DFT results

B3LYP-D4/C-PCM predicts that the first transition state in the aqueous cleavage of the Si-O bond of SiH(OH)2-OSiH3 (a cluster model of hydrogen silsesquioxane) by HF2⁻ (3 further explicit waters, etchant at 1 mol/L, associative path; at this point: Si-F forms) has a Si–O(leaving group) distance of 1.693 angstrom, a modulus of the imaginary frequency ω$_i$ of 97 cm^-1, a bond-forming Si–F distance of 2.131 angstrom and a ∠(forming bond, bond to LG) of 176 degrees.
ωB97X-D3(BJ) predicts that the gas-phase reaction Hf(MeCp)2(CH3)2 + cyclo[OSiH2OSiH2OSiH2] → Hf(OSiH2OSiH2OSiH2CH3)(MeCp)2(CH3) (second reactant: a molecular model of a siloxane ring of three Si; surface modeled: silica) has a Si–O interatomic distance for the bond undergoing reaction in the second reactant of 1.64 angstrom, a Si–O Mayer bond order in the second reactant (reacting bond) of 1.11 and a q(Si) (Hirshfeld, reacting atom of reactant 2) of 0.51 e.
B3LYP-D4/C-PCM predicts that the intermediate in the aqueous cleavage of the Si-O bond of Si(OH)3-OSiH3 (a cluster model of SiO2) by HF2⁻ (4 further explicit waters, etchant at 1 mol/L, associative path; at this point: adduct) has a Si–O(leaving group) distance of 1.756 angstrom, a new-bond length d(Si–F) of 1.738 angstrom and an angle of the new bond relative to the bond to the leaving group of 177 degrees.
B3LYP-D4/C-PCM gives TS1 of Si(OH)F$_2$-OSiH$_3$ + H2O (Si–O scission, HF-assisted, aqueous, SiO$_2$ cluster model) (3 further explicit waters, etchant at 1 mol/L, associative path; at this point: Si-O forms) a Si–O(leaving group) distance of 1.617 angstrom, a modulus of the imaginary frequency ω$_i$ of 148 cm^-1, a bond-forming Si–O distance of 2.294 angstrom and a ∠(forming bond, bond to LG) of 83 degrees.